When a N_O center in Na2LaO6I in R-3, No. 148 (1 in every 18 substituted) is calculated with r2SCAN meta-GGA, the net spin moment of the cell is 1 μB and the largest spin moment on one atom is 0.695 μB.

When a S_Br center in Tl5F3Br2 in C2/m, No. 12 (25% S doping) is calculated with r2SCAN meta-GGA (remark: doubtful), the net spin moment of the cell is 0.998 μB and the largest spin moment on one atom is 0.260 μB.

When a neutral Mn vacancy (site 1 of 2) in YMnGeO5 in P-1 (32-atom cell) is calculated with r2SCAN meta-GGA, the net spin moment of the cell is 3 μB and the largest spin moment on one atom is 2.522 μB.

When a neutral P_i center in Na3Ba3PBi2 in P31m, No. 157 (27-atom supercell) is calculated with DFT (PBEsol) (remark: doubtful), the net spin moment of the cell is 0.204 μB and the largest spin moment on one atom is 0.027 μB.

We ran DFT (PBEsol) on a neutral V_B center in Eu3B2O6 in R-3c, No. 167 (44-atom supercell) and found that its net spin moment of the cell is 81 μB and its largest spin moment on one atom is 6.613 μB.

We ran DFT (PBEsol) on a Ca_Sn center in orthorhombic cadmium orthostannate (1 in every 4 substituted) and found that its net spin moment of the cell is 2 μB and its largest spin moment on one atom is 0.220 μB.

We ran DFT (PBEsol) on a C_N center (site 5 of 6) in GaAl5N6 in P3m1, No. 156 (5.56% C doping) (remark: doubtful: the moment doesn't fit the electron count, so bands are partly filled on this k-mesh) and found that its net spin moment of the cell is 0.750 μB and its largest spin moment on one atom is 0.210 μB.

When a Nb_Bi center (next to 3 S) in sulphotsumoite (Bi3Te2S) (1 in every 18 substituted) is calculated with r2SCAN meta-GGA, the net spin moment of the cell is 2.054 μB and the largest spin moment on one atom is 0.946 μB.

We ran DFT (PBEsol) on a Ni_Sn center in kesterite copper zinc tin selenide (1 in every 5 substituted) (remark: doubtful: the moment doesn't fit the electron count, so bands are partly filled on this k-mesh) and found that its net spin moment of the cell is 1.186 μB and its largest spin moment on one atom is 0.643 μB.

We ran DFT (PBEsol) on Mn substituting for Mg (next to 4 In and 8 Mg) in Mg6InAl in P4/mmm (1 in 24) (remark: doubtful) and found that its net spin moment of the cell is 3.173 μB.

We ran DFT (PBEsol) on a neutral V_Zn center (site 3 of 3) in Cd4Zn3Te7 in Imm2, No. 44 (28-atom supercell) (remark: doubtful) and found that its net spin moment of the cell is 0.283 μB and its largest spin moment on one atom is 0.046 μB.

When a Cu_Hg center in CdHgZn2Se4 in Pm, No. 6 (1 in every 4 substituted) is calculated with optB88-vdW (remark: doubtful), the net spin moment of the cell is 0.266 μB and the largest spin moment on one atom is 0.066 μB.

We ran r²SCAN+rVV10 on a W_Cd center in cadmium diarsenide in I4_122, No. 98 (1 in every 8 substituted) and found that its net spin moment of the cell is 1.931 μB and its largest spin moment on one atom is 1.169 μB.

When a neutral V_Mg center in Mg2HfO4 in Fd-3m, No. 227 (28-atom supercell) is calculated with DFT-LDA, the net spin moment of the cell is 2 μB and the largest spin moment on one atom is 0.346 μB.

When a Mo_Cr center (next to 8 Al and 6 Cr) in CrAl in Pnma, No. 62 (1 in every 16 substituted) is calculated with SCAN+rVV10 (remark: doubtful: the moment doesn't fit the electron count, so bands are partly filled on this k-mesh), the net spin moment of the cell is 1.832 μB and the largest spin moment on one atom is 3.125 μB.

When Li substituting for Ni in Cs2Ni3S4 in P63/mmc (1 in 12) is calculated with HSE06 hybrid DFT (remark: doubtful), the net spin moment of the cell is 0.500 μB and the largest spin moment on one atom is 0.137 μB.